First-principles data

all-electron r2SCAN ΔSCF on r2SCAN+rVV10 geometries gives an N atom (bonded to 2 H and C) of gaseous tert-butylamine (tBuNH2) (free molecule) a N 1s CLS relative to N coordinated to 3 H in an isolated NH3 molecule of -0.98 eV.

DFT (r2SCAN) predicts that an O vacancy with Mg in place of Hf beside it near the interface of monoclinic HfO2(001) on amorphous SiO2 (0.7 Å from interface 1, on the monoclinic HfO2 side) (remark: one site in one model; the same calculation in HSE06 missed its lab check) has a (0/-1) charge transition level above the VBM of monoclinic HfO2 of 4.35 eV.

transition-state theory on r2SCAN+rVV10 gives the reaction O-H* + AlHMe2 → O-AlMe2* + H2 (first ligand exchange) on hydroxylated α-Al2O3(0001), with 15.3 bridging OH per nm² (1.37 nm² cell) (remark: this method missed its lab check on barriers; a higher saddle may lie on the way; other bonds change too) a common logarithm of the rate coefficient in s⁻¹ for reaction from the adsorbed state at T = 100 °C of 8.3, a common logarithm of the rate coefficient in s⁻¹ for reaction from the adsorbed state at T = 200 °C of 9.2, a common logarithm of the rate coefficient in s⁻¹ for reaction from the adsorbed state at T = 300 °C of 9.8 and a common logarithm of the rate coefficient in s⁻¹ for reaction from the adsorbed state at T = 400 °C of 10.2.

rev-vdW-DF2 predicts that Si(CH3)2 adsorbed on Al/Cu-terminated θ-CuAl2(101) has a Bader net charge Q_ads of -0.22 e, a work function shift on adsorption at 1 adsorbate per 1.41 nm² of -0.34 eV and a maximum harmonic vibrational wavenumber of the adsorbate of 3012 cm^-1.

ωB97M-V/C-PCM//B3LYP-D4 gives the splitting of the silicon model compound Si(SiH3)(OH)2-SiH3 at the Si-Si bond by the HF2⁻ anion in water (microsolvated by 6 extra waters, 1 mol/L etchant, associative route) (remark: this method missed its lab check) a Gibbs energy of activation at 25 °C taken as the largest increase from the reactants or any preceding minimum of 55.4 kJ/mol and a log10 k (Eyring, per bond, k in s⁻¹, 25 °C, 1 M etchant) of 3.1.

r2SCAN+rVV10 gives the etch step *TaF2 + *F → TaF3(g) (the Ta is an adatom, and takes F from the terrace) on Ta(110) with 7.3 F per nm² on its terrace (1.23 nm² cell) a ΔZPE‡ of -0.03 eV.

r2SCAN+rVV10 gives a free-standing (100) slab of tetragonal (P42/nmc) Hf0.5Zr0.5O2 with 8 cation layers (indexing cell 3.6 × 3.6 × 5.2 Å, alternate-plane Hf/Zr order, substitution per face: 1 NH for O per 37 Å²) (remark: not checked against measurements; it may have no barrier to the lower form; only metastable) a mean Bader charge of the cations in cation layer 1, counted inward from the surface and averaged over the two faces of 2.56 e, a mean Bader charge of the cations in cation layer 2, counted inward from the surface and averaged over the two faces of 2.61 e, a mean Bader charge of the cations in cation layer 3, counted inward from the surface and averaged over the two faces of 2.67 e and a mean Bader charge of the cations in cation layer 4, counted inward from the surface and averaged over the two faces of 2.68 e.

harmonic transition-state theory on r2SCAN+rVV10//rev-vdW-DF2 gives the reaction Co(acac)2* → Co(acac)* + acac* on Si-terminated CoSi2(111) precovered with 2.7 N(CH3)2 per nm² (1.49 nm² cell, acac: acetylacetonate) (remark: the same calculation in rev-vdW-DF2 missed its lab check on clean surfaces' barriers; may be too fast, as any rise to the separated fragments isn't counted; may be bound too weakly, as this method favours another spin) a decadic logarithm of the forward rate coefficient in s⁻¹ at 200 °C of 13.0, a decadic logarithm of the forward rate coefficient in s⁻¹ at 300 °C of 13.1, a decadic logarithm of the forward rate coefficient in s⁻¹ at 400 °C of 13.1 and a log10 of the unblocked reaction probability per gas-surface encounter at 300 °C (no blocking by the layer) of 0.0.

HISS predicts that Tc on Zr's site in monoclinic ZrO2 (P21/c) (net spin 2 μB at charge -3 and 1 μB at charge -4, in a metastable form at charge -4) (remark: one charge is never the lowest (negative U); the spin is unsure; a lower electronic state was found; one charge would lose its carrier to a band; such values missed their lab check) has an E_opt (vertical), electron photoionization to the conduction band from charge -4 of 1.36 eV.

DFT (r2SCAN) gives an H atom (of a hydroxyl; nearest O at 0.975 and 2.12 Å; its O has In at 2.13 Å (which has 6 O), In at 2.24 Å (6 O)) at interstitial H (charge +1; as a hydroxyl; nearest metals In at 2.6 Å, In at 2.6 Å, In at 2.8 Å, Zn at 2.9 Å and Zn at 3.1 Å) in amorphous oxide of In and Zn in the atomic ratio 1:1 (remark: such values missed their lab check, which had only other elements; a learned potential made the glass) a ²H quadrupole coupling C_Q (eQV_zz/h) of 0.269 MHz and an EFG tensor asymmetry of 0.04.

LAK ΔSCF on r2SCAN geometries predicts that an O atom (neighbours Zn at 1.98 Å (which has 4 O), In at 2.15 Å (5 O), In at 2.21 Å (6 O), In at 2.22 Å (5 O)) in amorphous In-Zn oxide (In:Zn = 2:1) (defect-free, quenched sample 8) (remark: not checked against measurements; a learned potential made the glass) has an O 1s core-level shift (CLS) from the mean O binding energy in the pristine film of 0.02 eV.

RPBE ΔSCF on r2SCAN+rVV10 geometries gives a C atom (bonded to 3 C) of intact adsorbed Ru(EtCp)2 on clean NiSi(010) surface (indexed in Pnma with b as the shortest axis) (surface coverage 0.44 nm⁻²) (remark: not checked against measurements; the thin slab distorts; the surface is metastable, as it has a lower form; partly dissociated, with a bond stretched by over 18%) a core-level C 1s binding-energy shift (relative to C bonded to 3 C and Ru in gaseous Ru(EtCp)2, after adding the adsorbate-free surface's work function) of -1.32 eV.

r2SCAN+rVV10//rev-vdW-DF2 gives Al(C2H5)3F adsorbed on Al-terminated D023-ZrAl3(110) (remark: the same calculation in rev-vdW-DF2 missed its lab check) a formation energy relative to Al(s), CH4(g), HF(g) and H2(g) of 1.43 eV.

hybrid DFT (HSE06) gives Fe on Ga's site with added H near the interface of Si3N4 on the polar faces of GaN (depth 3.2 Å in the GaN, Ga-polar (0001) face against Si3N4, interface 1) (remark: one site in one model; shallow levels aren't counted; its depth differs with its charge) an equilibrium charge state with E_F = E_VBM of GaN of 1 e and a stable charge state at the CBM of GaN of 0.00 e.

ωB97M(2) with measured sublimation enthalpies gives the reaction WOF4(g) + 3 H2(g) → W(s) + H2O(g) + 4 HF(g) (remark: the same calculation in ωB97M-V missed its lab check) a Δ_rH(298 K) of 1.86 eV.

DD-RSH-CAM gives a substitutional Ru impurity at the Zn site (Ru_Zn) in cubic ordered Mg0.125Zn0.875Se (F-43m, #216) (ordered-alloy cell, site 4b, Se coordination number 4, mean interatomic distance to these Se atoms 2.47 Å) a full width at half maximum of the emission band at 300 K for hole capture at charge -1 of 0.24 eV.